Relaxed structures from a DFT study of these cases:
- a regular Si-Si bond with added 2 H near the interface of SiO2 on relaxed Si0.25Ge0.75(001)
- a regular Si-Si bond near the interface of SiO2 on relaxed Si0.25Ge0.75(001)

They can include metastable forms and reference structures, such as a clean host or a free molecule. Learned potentials proposed many of the starting structures, and made any amorphous part.

A periodic cell (Ge70H6O72Si66, charge +1, net moment 1 μB), relaxed in HSE06:
214
Lattice="11.2212 0 0 0 11.2212 0 0.0683 0.5976 30.4881" pbc="T T T"
O 10.552 5.601 0.065
O 11.091 0.345 0.325
O 3.508 11.182 0.43
Ge 6.634 1.157 0.488
Ge 1.628 7.428 0.452
O 5.251 9.333 0.568
Si 0.921 1.492 0.848
Si 10.065 10.371 0.798
Si 9.635 4.517 0.864
Si 4.73 4.853 0.901
Si 6.438 6.481 0.922
Si 2.708 0.377 1.837
Ge 5.642 2.901 1.942
Ge 2.774 5.834 1.921
Si 5.695 8.44 1.874
Ge 8.297 0.162 2.009
Ge 0.063 8.652 1.951
Ge 10.995 3.051 2.129
Ge 8.256 5.772 2.241
Ge 4.11 1.613 3.347
Ge 1.524 10.035 3.331
Ge 1.376 4.402 3.385
Ge 4.145 7.296 3.365
Ge 9.792 7.288 3.397
Ge 6.987 9.853 3.37
Ge 9.633 1.596 3.511
Ge 6.966 4.234 3.566
Ge 5.528 0.114 4.721
Ge 11.194 0.154 4.746
Si 2.779 3.019 4.782
Ge 5.505 5.773 4.786
Ge 11.165 5.806 4.791
Si 2.793 8.65 4.82
Si 8.425 8.622 4.834
Si 8.369 2.954 4.981
Ge 1.382 1.602 6.144
Ge 6.934 1.516 6.208
Si 4.128 4.384 6.183
Si 9.791 4.387 6.208
Ge 1.373 7.237 6.168
Ge 7.007 7.18 6.151
Si 4.168 9.99 6.18
Si 9.801 9.993 6.176
Ge 5.582 8.61 7.55
Ge 2.792 0.175 7.567
Ge 5.534 2.986 7.573
Ge 11.196 2.998 7.574
Ge 2.764 5.789 7.571
Ge 8.401 5.774 7.588
Ge 11.172 8.617 7.595
Ge 8.411 11.364 7.583
Ge 4.154 1.596 9.028
Ge 9.794 1.587 9
Ge 7 4.348 9.002
Ge 1.39 4.371 9.013
Ge 4.173 7.21 8.984
Ge 9.768 7.207 9.026
Ge 1.403 9.986 9.018
Ge 7.006 9.968 9.006
Si 2.798 3.013 10.412
Si 8.427 2.982 10.39
Ge 5.562 5.77 10.387
Ge 11.172 5.756 10.413
Si 2.813 8.6 10.401
Si 8.382 8.604 10.409
Ge 5.596 11.394 10.413
Ge 11.201 11.393 10.426
Si 9.765 9.974 11.747
Ge 1.423 1.625 11.808
Ge 7.045 1.612 11.799
Si 9.781 4.338 11.782
Si 4.173 4.381 11.777
Ge 1.415 7.169 11.769
Ge 6.983 7.196 11.781
Si 4.198 9.974 11.762
Ge 8.386 5.735 13.143
Ge 11.145 8.561 13.094
Ge 11.207 3.025 13.223
Ge 5.623 3.071 13.168
Ge 2.797 5.732 13.215
Ge 5.547 8.588 13.199
Ge 2.875 11.403 13.157
Ge 8.451 11.38 13.191
Ge 1.364 9.973 14.422
Ge 9.8 7.098 14.55
Ge 4.312 1.619 14.586
Ge 9.815 1.612 14.64
Ge 7.054 9.932 14.582
Ge 1.421 4.354 14.73
Ge 6.974 4.472 14.69
Ge 4.116 7.198 14.652
Si 8.481 8.538 15.927
Si 2.638 8.614 15.918
Si 2.861 2.889 16.049
Si 8.412 3.035 15.991
Ge 0.066 11.365 15.955
Ge 5.734 11.383 16.003
Ge 11.213 5.83 16.123
Ge 5.557 5.935 16.157
Ge 3.747 10.386 17.037
Si 2.025 0.882 17.131
Si 10.292 9.518 17.089
Si 0.811 7.844 17.239
Si 7.212 1.56 17.341
Si 4.264 4.296 17.381
Ge 9.906 4.212 17.485
Si 7.066 7.394 17.451
H 10.933 3.166 17.947
O 8.42 0.912 18.279
O 7.785 6.294 18.397
Si 5.545 2.669 18.536
O 3.333 5.072 18.529
O 6.501 8.541 18.497
H 3.953 10.019 18.506
O 9.864 9.931 18.628
O 1.85 0.846 18.791
O 1.01 7.709 18.884
O 4.362 1.609 18.958
Si 8.908 5.501 19.24
Si 9.011 11.087 19.361
Si 2.94 1.596 19.724
O 0.935 5.23 19.669
Si 2.421 4.634 19.791
O 9.974 6.584 19.827
O 2.316 3.055 19.909
O 6.19 3.192 19.925
Si 0.356 6.71 19.972
Si 6.674 9.173 19.978
O 7.709 10.405 20.045
O 10.003 0.597 20.437
O 8.164 4.807 20.511
O 5.227 9.686 20.526
Si 6.722 4.255 20.991
O 7.197 8.05 21.043
O 5.622 5.432 21.102
O 3.219 0.979 21.176
O 3.021 5.149 21.188
O 4.022 7.517 21.382
O 0.751 7.192 21.462
Si 4.262 5.971 21.761
Si 4.468 9.011 21.793
Si 10.599 11.445 21.903
O 10.113 9.926 22.135
O 0.982 11.455 22.182
O 3.177 9.846 22.265
O 6.871 3.471 22.386
Si 2.588 11.356 22.382
Si 6.995 8.043 22.648
O 9.921 1.206 22.984
Si 0.577 6.908 23.035
O 5.603 8.839 22.967
O 6.944 6.525 23.192
O 11.099 5.475 23.293
O 4.241 5.77 23.372
O 8.207 8.721 23.431
Si 9.744 9.145 23.484
O 10.797 7.968 23.702
O 3.113 0.696 23.815
O 1.976 6.997 23.835
Si 6.623 3.044 23.91
O 5.237 2.248 24.112
O 9.874 3.455 24.24
Si 9.366 1.948 24.294
O 7.757 1.984 24.342
Si 10.22 4.974 24.546
Si 3.252 6.314 24.528
Si 7.275 5.923 24.654
O 6.676 4.419 24.79
O 8.88 5.846 24.802
O 9.851 10.087 24.756
Si 4.104 1.4 24.88
O 4.028 7.394 25.449
O 2.819 5.076 25.473
O 9.879 1.255 25.668
O 3.223 2.486 25.7
O 6.628 6.947 25.755
O 11.129 5.054 25.88
Si 10.33 10.963 25.975
O 4.736 11.596 25.983
O 0.719 10.893 26.151
Si 3.317 3.898 26.431
Si 5.297 7.612 26.423
O 5.36 9.174 26.844
O 4.792 4.236 27.015
Si 4.559 10.546 27.217
O 9.668 10.334 27.317
Si 10.845 4.865 27.442
O 2.972 10.238 27.353
Si 1.557 10.966 27.529
O 9.264 5.075 27.683
O 2.479 3.815 27.816
O 5.082 6.754 27.804
O 1.706 1.289 27.95
O 11.19 3.36 27.951
Si 5.314 5.214 28.162
O 0.524 5.967 28.238
Si 1.394 2.779 28.431
O 6.77 4.719 28.541
Si 10.361 9.754 28.648
O 10.369 8.126 28.746
O 0.702 10.192 28.668
O 5.019 11.129 28.679
Si 8.235 5.282 28.895
H 8.758 7.452 28.988
O 7.999 6.867 29.136
H 3.523 4.584 29.437
Si 0.195 7.029 29.424
O 4.396 4.989 29.599
H 7.373 2.32 29.729
O 9.537 10.332 29.898
O 1.583 2.884 30.021
O 8.761 4.445 30.18
Si 5.032 11.341 30.314
H 2.753 8.993 30.413

A periodic cell (Ge70H6O72Si66), relaxed in HSE06:
214
Lattice="11.2212 0 0 0 11.2212 0 0.0683 0.5976 30.4881" pbc="T T T"
O 10.547 5.557 0.078
O 11.19 0.333 0.4
O 3.581 11.138 0.447
Ge 6.676 1.131 0.488
Ge 1.632 7.405 0.482
H 8.582 8.157 0.519
O 5.288 9.253 0.484
Si 4.514 4.637 0.702
H 5.541 5.722 0.716
Si 7.574 7.095 0.705
Si 1.022 1.502 0.835
Si 10.107 10.4 0.807
Si 9.668 4.49 0.93
Si 5.88 8.36 1.734
Si 2.789 0.378 1.837
Ge 5.641 2.892 1.893
Ge 2.78 5.77 1.9
Ge 8.343 0.169 2.026
Ge 0.097 8.654 1.958
Ge 11.072 3.025 2.126
Ge 8.442 5.773 2.404
Ge 4.275 7.224 3.231
Ge 7.043 9.816 3.341
Ge 1.584 10.031 3.308
Ge 4.193 1.591 3.357
Ge 1.416 4.392 3.405
Ge 9.697 1.592 3.508
Ge 6.978 4.235 3.504
Ge 9.951 7.291 3.51
Ge 0.037 0.142 4.742
Si 2.93 8.619 4.716
Ge 5.609 11.31 4.715
Si 2.84 3 4.773
Ge 5.559 5.758 4.764
Si 8.493 8.622 4.84
Si 8.413 2.979 4.934
Ge 0.062 5.793 4.87
Ge 1.439 1.591 6.138
Ge 7.064 7.167 6.133
Si 4.235 9.964 6.149
Ge 7.013 1.517 6.182
Si 4.188 4.371 6.173
Si 9.839 4.38 6.207
Ge 1.524 7.24 6.156
Si 9.867 9.991 6.179
Ge 2.85 0.148 7.542
Ge 5.639 8.592 7.536
Ge 0.023 2.983 7.565
Ge 5.598 2.97 7.554
Ge 2.853 5.778 7.584
Ge 8.45 5.767 7.583
Ge 0.043 8.605 7.564
Ge 8.478 11.367 7.576
Ge 4.208 1.58 9.004
Ge 9.851 1.581 9.004
Ge 7.052 4.337 8.996
Ge 1.441 4.364 8.998
Ge 4.246 7.202 8.994
Ge 9.837 7.201 8.998
Ge 1.462 9.977 9.011
Ge 7.061 9.963 8.985
Si 2.847 2.997 10.393
Si 8.476 2.974 10.387
Ge 11.22 5.744 10.399
Ge 5.622 5.756 10.392
Si 2.866 8.588 10.397
Si 8.441 8.596 10.385
Ge 0.034 11.379 10.422
Ge 5.644 11.38 10.397
Si 9.812 9.962 11.738
Ge 1.472 1.615 11.801
Ge 7.088 1.6 11.786
Si 9.827 4.333 11.776
Si 4.215 4.368 11.765
Ge 1.457 7.158 11.757
Ge 7.042 7.189 11.772
Si 4.247 9.966 11.755
Ge 8.433 5.728 13.143
Ge 11.185 8.545 13.086
Ge 11.247 3.014 13.216
Ge 5.66 3.055 13.155
Ge 2.831 5.716 13.203
Ge 5.593 8.576 13.189
Ge 2.916 11.388 13.151
Ge 8.49 11.366 13.179
Ge 1.399 9.958 14.416
Ge 4.347 1.609 14.576
Ge 9.846 1.602 14.63
Ge 9.842 7.091 14.554
Ge 4.144 7.19 14.637
Ge 7.093 9.922 14.578
Ge 1.452 4.347 14.727
Ge 7.005 4.462 14.676
Si 8.513 8.528 15.93
Si 2.663 8.597 15.92
Ge 0.094 11.35 15.944
Si 2.889 2.873 16.035
Si 8.434 3.02 15.981
Ge 5.763 11.371 15.992
Ge 11.245 5.82 16.134
Ge 5.576 5.92 16.138
Ge 3.775 10.376 17.025
Si 2.05 0.867 17.119
Si 10.319 9.515 17.097
Si 7.219 1.556 17.335
Si 0.834 7.836 17.26
Si 4.273 4.293 17.369
Si 7.074 7.382 17.432
Ge 9.917 4.199 17.481
H 10.937 3.152 17.956
O 8.417 0.907 18.282
O 7.769 6.266 18.376
Si 5.548 2.667 18.531
O 3.314 5.078 18.49
O 6.506 8.53 18.474
H 3.978 10.016 18.495
O 9.894 9.949 18.63
O 1.867 0.823 18.777
O 1.016 7.707 18.91
O 4.37 1.604 18.962
Si 8.898 5.488 19.226
Si 9.015 11.086 19.365
O 0.917 5.223 19.648
Si 2.939 1.593 19.714
Si 2.407 4.633 19.755
O 9.957 6.588 19.787
O 2.304 3.053 19.854
O 6.206 3.19 19.913
Si 0.335 6.698 19.977
Si 6.668 9.158 19.96
O 7.72 10.376 20.032
O 9.983 0.618 20.445
O 8.16 4.811 20.507
O 5.224 9.696 20.488
Si 6.714 4.261 20.985
O 7.156 8.022 21.023
O 3.013 5.14 21.149
O 5.607 5.434 21.067
O 3.196 1.003 21.178
O 3.998 7.522 21.286
O 0.676 7.135 21.488
Si 4.244 5.987 21.715
Si 4.436 9.008 21.736
Si 10.574 11.47 21.918
O 10.072 9.954 22.135
O 3.138 9.84 22.189
O 0.96 11.463 22.174
O 6.854 3.483 22.378
Si 2.567 11.352 22.37
Si 6.942 8.021 22.631
O 5.549 8.824 22.925
O 9.913 1.243 22.997
Si 0.511 6.905 23.075
O 6.885 6.516 23.196
O 4.219 5.832 23.322
O 11.03 5.496 23.415
O 8.159 8.711 23.387
Si 9.684 9.163 23.474
O 10.757 8.008 23.706
O 3.109 0.645 23.806
O 1.934 7.002 23.816
Si 6.577 3.041 23.898
O 5.197 2.229 24.053
O 7.715 1.982 24.329
Si 9.326 1.959 24.315
O 9.811 3.473 24.291
Si 3.205 6.291 24.497
Si 10.117 4.991 24.648
Si 7.169 5.923 24.679
O 9.725 10.116 24.737
O 6.587 4.41 24.782
O 8.769 5.858 24.846
Si 4.101 1.371 24.867
O 2.786 4.983 25.328
O 3.926 7.355 25.47
O 9.828 1.253 25.683
O 3.213 2.418 25.707
O 6.51 6.946 25.759
O 4.793 11.569 25.935
O 10.921 5.071 26.035
Si 10.263 10.948 25.966
O 0.654 10.844 26.087
Si 3.224 3.866 26.398
Si 5.176 7.566 26.474
O 5.231 9.139 26.868
O 4.662 4.213 27.047
Si 4.534 10.572 27.203
O 9.621 10.307 27.304
O 2.929 10.439 27.339
Si 1.457 11.043 27.481
O 2.191 3.844 27.613
Si 10.684 5.038 27.622
O 4.966 6.712 27.835
O 1.362 1.379 27.853
O 9.168 5.486 27.989
O 10.961 3.542 28.21
O 0.514 6.112 28.246
Si 5.163 5.157 28.256
Si 1.207 2.872 28.418
O 6.714 4.782 28.5
O 0.681 10.199 28.622
Si 10.331 9.787 28.657
O 5.046 11.135 28.655
O 10.314 8.194 28.882
Si 8.037 5.43 29.147
Si 0.141 7.092 29.482
O 4.314 4.882 29.606
H 7.423 2.286 29.729
O 7.606 6.881 29.744
O 9.563 10.526 29.858
O 1.611 2.857 29.974
O 8.627 4.491 30.348
Si 5.087 11.3 30.293
H 2.76 8.978 30.461
